D8m pentatungsten trisilicide by r2SCAN, from the Fermi surface => mean plasma energy ħω_p 3.63 eV
hafnium indium carbide MAX phase by r2SCAN, from the Fermi surface => mean plasma energy ħω_p 4.21 eV
hexagonal SrHg$_2$ in P6/mmm by r2SCAN+rVV10, from the Fermi surface => mean plasma energy ħω_p 4.59 eV
Ni2ZnGe in Fm-3m by r2SCAN, from the Fermi surface => mean plasma energy ħω_p 6.94 eV
hexagonal BaIr in P6$_3$/mmc by r2SCAN+rVV10, from the Fermi surface => mean plasma energy ħω_p 5.00 eV
monoclinic Zr$_4$PSI$_4$ in P2/m by a sum over the Fermi surface (r2SCAN on LDA's structure, without spin-orbit coupling) => mean plasma energy ħω_p 3.42 eV, ħω_p (minimum over directions) 0.70 eV, largest principal plasma frequency 4.16 eV, v$_F$ (rms) 5.05 10⁵ m/s, resistivity–MFP product 26.9 10⁻¹⁶ Ω m², resistivity × electron MFP, best axis 18.3 10⁻¹⁶ Ω m²
Hf$_3$InC$_2$ MAX phase by r2SCAN+rVV10, from the Fermi surface => mean plasma energy ħω_p 3.64 eV
tetragonal Li$_3$PtH$_3$ in P4/mmm by r2SCAN, from the Fermi surface => mean plasma energy ħω_p 3.64 eV
Heusler Ru$_2$MnGa by r2SCAN, from the Fermi surface => mean plasma energy ħω_p 2.99 eV
Sr3Hg6Cd5Te2 in R-3m by r2SCAN+rVV10, from the Fermi surface => mean plasma energy ħω_p 3.98 eV
orthorhombic NbW in Imma by r2SCAN, from the Fermi surface => mean plasma energy ħω_p 7.02 eV
rhombohedral NaZrSe$_2$ in R$\bar{3}$m by r2SCAN+rVV10, from the Fermi surface => mean plasma energy ħω_p 3.75 eV
K2TlPb in I-42m by r2SCAN+rVV10, from the Fermi surface => mean plasma energy ħω_p 3.12 eV
Zr2PCl2 in P63/mmc by r2SCAN+rVV10, from the Fermi surface => mean plasma energy ħω_p 2.79 eV
tetragonal HfTaPb$_5$Te in P4/nmm by r2SCAN+rVV10, from the Fermi surface => mean plasma energy ħω_p 4.37 eV
monoclinic La$_3$Ge$_3$Br$_2$ in C2/m by r2SCAN+rVV10, from the Fermi surface => mean plasma energy ħω_p 1.81 eV
rhombohedral CoCu$_2$AgAu$_7$O$_2$ in R3m by r2SCAN+rVV10, from the Fermi surface => mean plasma energy ħω_p 6.41 eV
tetragonal LaCuSb$_2$ in P4/nmm by r2SCAN+rVV10, from the Fermi surface => mean plasma energy ħω_p 4.85 eV
rhombohedral Li$_4$Ir$_2$PdPt$_2$ in R$\bar{3}$m by r2SCAN+rVV10, from the Fermi surface => mean plasma energy ħω_p 6.07 eV
hexagonal NaBa$_3$Ir$_4$ in P6$_3$/mmc by r2SCAN+rVV10, from the Fermi surface => mean plasma energy ħω_p 5.50 eV
tetragonal NiPd$_2$Be$_2$ in I4/mmm by PBE, from the Fermi surface => mean plasma energy ħω_p 5.85 eV
trigonal Fe$_3$Rh$_2$Ga in P$\bar{3}$m1 by r2SCAN+rVV10, from the Fermi surface => mean plasma energy ħω_p 4.36 eV
rhombohedral CsPb$_7$ in R$\bar{3}$m by r2SCAN, from the Fermi surface => mean plasma energy ħω_p 3.25 eV
orthorhombic La$_3$RuN in Pnma by r2SCAN, from the Fermi surface => mean plasma energy ħω_p 2.30 eV
NaLiTe2 in Pmma by r2SCAN+rVV10, from the Fermi surface => mean plasma energy ħω_p 5.39 eV
hexagonal Pd$_2$Tl in P6$_3$/mmc by r2SCAN, from the Fermi surface => mean plasma energy ħω_p 5.26 eV
orthorhombic Th$_3$In$_5$ in Cmcm by r2SCAN, from the Fermi surface => mean plasma energy ħω_p 2.50 eV
hexagonal ZrNiGa in P$\bar{6}$2m by r2SCAN, from the Fermi surface => mean plasma energy ħω_p 2.86 eV
tetragonal IrSn$_2$ in I4/mcm by r2SCAN, from the Fermi surface => mean plasma energy ħω_p 5.15 eV
hexagonal InTi$_4$N$_3$ in P$\bar{6}$m2 by r2SCAN, from the Fermi surface => mean plasma energy ħω_p 1.62 eV
orthorhombic TiVGa in Cmcm by PBE, from the Fermi surface => mean plasma energy ħω_p 2.55 eV
rhombohedral Zr$_2$AsTe$_2$ in R$\bar{3}$m by r2SCAN, from the Fermi surface => mean plasma energy ħω_p 3.69 eV